| crystal | system | method | result |
|---|---|---|---|
| transition state of the gas-phase protolysis PtH(CH3)(cod) + H2 → PtH2(cod) + CH4 | singlet path, step 2 of 2; cod: 1,5-cyclooctadiene | ωB97X-D3(BJ) | Pt-C distance (bond that the reaction breaks) 2.27 Å; Pt-C Mayer bond order (bond that the reaction breaks) 0.51; H-H distance (bond that the reaction breaks) 2.25 Å; H-H Mayer bond order (bond that the reaction breaks) 0.00; Pt-H distance (bond that the reaction forms) 1.63 Å; Pt-H Mayer bond order (bond that the reaction forms) 0.79 |
| gas-phase ligand exchange Pt(CH$_3$)$_2$(cod) + BCl$_3$ → Pt(CH$_3$)(cod)Cl + BCl$_2$CH$_3$ | cod: 1,5-cyclooctadiene | ωB97X-D3(BJ) | Pt-C distance (reacting bond in the first reactant) 2.06 Å; Pt-C Mayer bond order (reacting bond in the first reactant) 0.93; Hirshfeld charge on the Pt in the first reactant 0.36 e; B-Cl distance (reacting bond in the second reactant) 1.74 Å; B-Cl Mayer bond order (reacting bond in the second reactant) 1.33; Hirshfeld charge on the B in the second reactant 0.16 e |
| transition state of the gas-phase protolysis Pt(MeCp)(CH3)2Cl + HCl → Pt(MeCp)(CH3)Cl2 + CH4 | singlet path, step 2 of 2 | ωB97X-D3(BJ) | Pt-C distance (bond that the reaction breaks) 2.74 Å; Pt-C Mayer bond order (bond that the reaction breaks) 0.26; H-Cl distance (bond that the reaction breaks) 2.42 Å; H-Cl Mayer bond order (bond that the reaction breaks) 0.07; Pt-Cl distance (bond that the reaction forms) 3.39 Å; Pt-Cl Mayer bond order (bond that the reaction forms) 0.24 |
| intermediate of the gas-phase ligand exchange Pt(CH3)3Cp + AlCl3 → Pt(CH3)3Cl + AlCpCl2 | singlet, with both the old and the new bonds | ωB97X-D3(BJ) | Pt-C distance (bond that the reaction breaks) 2.60 Å; Pt-C Mayer bond order (bond that the reaction breaks) 0.42; Al-Cl distance (bond that the reaction breaks) 2.19 Å; Al-Cl Mayer bond order (bond that the reaction breaks) 0.92; Pt-Cl distance (bond that the reaction forms) 2.53 Å; Pt-Cl Mayer bond order (bond that the reaction forms) 0.28 |
| transition state of the gas-phase protolysis Pt(CH3)2(cod) + PH3 → Pt(CH3)(PH2)(cod) + CH4 | singlet path, step 2 of 2; cod: 1,5-cyclooctadiene | ωB97X-D3(BJ) | Pt-C distance (bond that the reaction breaks) 2.25 Å; Pt-C Mayer bond order (bond that the reaction breaks) 0.54; H-P distance (bond that the reaction breaks) 2.89 Å; H-P Mayer bond order (bond that the reaction breaks) 0.00; Pt-P distance (bond that the reaction forms) 2.43 Å; Pt-P Mayer bond order (bond that the reaction forms) 0.81 |
| product complex of the gas-phase protolysis Pt(MeCp)(CH3)3 + PH3 → Pt(CH3)3(PH2) + MeCpH | singlet; MeCpH: 1-methylcyclopentadiene | ωB97X-D3(BJ) | Pt-C distance (bond that the reaction breaks) 2.25 Å; Pt-C Mayer bond order (bond that the reaction breaks) 0.90; H-P distance (bond that the reaction breaks) 2.50 Å; H-P Mayer bond order (bond that the reaction breaks) 0.03; Pt-P distance (bond that the reaction forms) 2.39 Å; Pt-P Mayer bond order (bond that the reaction forms) 0.82 |
| the gas-phase ligand exchange Pt(CH3)3Cp + AlCl3 → Pt(CH3)2CpCl + Al(CH3)Cl2 | - | ωB97X-D3(BJ) | Pt-C distance (reacting bond in the first reactant) 2.05 Å; Pt-C Mayer bond order (reacting bond in the first reactant) 0.94; Hirshfeld charge on the Pt in the first reactant 0.49 e; Al-Cl distance (reacting bond in the second reactant) 2.07 Å; Al-Cl Mayer bond order (reacting bond in the second reactant) 1.27; Hirshfeld charge on the Al in the second reactant 0.54 e |